First-principles data

Within DFT-LDA, MoSeTe (P63mc) (-0.8% biaxial strain in the (0001) plane) is found to have a calculated energy band gap of 0.5 eV.

Mn4Ni3Pd (Im-3m, no. 229) (at a pressure of 8 GPa) was studied in GGA-PBEsol, where its calculated energy band gap equals 0.0 eV.

Within rSCAN, SnSi2Ge3 (Cc, no. 9) is found to have a calculated energy band gap of 0.6 eV.

Within HSE06@PBE, SnGeSi2O8 (Pm, no. 6) (-1% equibiaxial strain in (001)) is found to have a calculated energy band gap of 4.3 eV.

Al4NP3 (R3m, no. 160) was studied in GGA-PBE, where its calculated energy band gap equals 0.4 eV.

Within PBE0, SrCaAsI (Pmm2) is found to have a calculated energy band gap of 2.0 eV.

Mg2Cd2SSeTe2 (Pmm2, no. 25) was studied in rSCAN, where its calculated energy band gap equals 1.6 eV.

Within HSE06@PBE, Li2TaNbO6 (R-3, no. 148) ([11-20], [1-100] shear strain component = +3.38%) (remark: doubtful: the k-points may have missed a band edge, or a crossing of bands) is found to have a calculated energy band gap of 4.7 eV.

Within GW (G0W0@PBE), Ga2AlAs2Sb (I-4m2) is found to have a calculated energy band gap of 0.9 eV.

Within r²SCAN, hexagonal Co2Ge (P63/mmc) (at 10 GPa) is found to have a calculated energy band gap of 0.0 eV. Experimentally, Co2Ge (hexagonal, P63/mmc) at ambient pressure has a band gap of 0 eV (metallic, no gap).

ZnSiN2 (zinc silicon nitride) (P3m1, no. 156) (uniaxially strained by +1% along [0001]) was studied in GW (G0W0@PBE), where its calculated energy band gap equals 1.7 eV.

Within optB88-vdW, Ta5TiC6 (C2/m) (+3% biaxial strain in the (001) plane) is found to have a calculated energy band gap of 0.0 eV.

Within B3LYP, GeSi3 (P3m1, no. 156) (at a pressure of 0.5 GPa) is found to have a calculated energy band gap of 1.7 eV.

PbSc2B2O7 (R32, no. 155) (uniaxially strained by -2% along [0001]) was studied in GGA-PBEsol, where its calculated energy band gap equals 4.1 eV.

Within GGA-PBE, CoNiCu2 (Pmm2, no. 25) is found to have a calculated energy band gap of 0.0 eV.

In4Ga2P3As3 (Cm, no. 8) was studied in rSCAN, where its calculated energy band gap equals 0.8 eV.

GeBi4Te7 (P-3m1, no. 164) (uniaxially strained by -1.5% along [1-100]) was studied in HSE06@PBE, where its calculated energy band gap equals 0.7 eV. In the lab, unstrained GeBi4Te7 (P-3m1) shows a band gap of 0.21 eV (electrical resistivity).

Within HSE06@PBE, YAl2N3 (Cmc21) is found to have a calculated energy band gap of 3.6 eV.

WMo3S2Se6 (Cm, no. 8) was studied in GFN1-xTB (tight binding) (remark: doubtful: it relaxed to a cell whose proportions differ from the given one's by over 8%), where its calculated energy band gap equals 1.1 eV.

A free-standing 2D crystal of Sn2Pt2S4Te3Se (uniaxial strain εxx = +3%, x ∥ shortest lattice vector) was studied in HSEsol (remark: doubtful: the step to a band edge, which was taken from another method's bands, may not hold here), where its calculated energy band gap equals 0.0 eV.

NaHZr2O5 (Cm, no. 8) was studied in r²SCAN+D3(BJ), where its calculated energy band gap equals 3.3 eV.

Within PBE0, zincblende mercury selenide (lattice fixed to that of CdSe) (remark: doubtful: the run may have ended in a false, metastable or unconverged electronic or spin state) is found to have a calculated energy band gap of 0.7 eV. Experimentally, unstrained HgSe (F-43m) has a band gap of 0.0 eV (zero-gap material).

tetragonal tungsten trioxide (P4/ncc, no. 130) was studied in HSE06@PBE, where its calculated energy band gap equals 2.8 eV. When WO3 (P21/c) is measured, the band gap is 2.7 eV (n-type).

Within DFT-LDA, In3TeSeS (Cm, no. 8) (at a pressure of 3 GPa) is found to have a calculated energy band gap of 0.2 eV.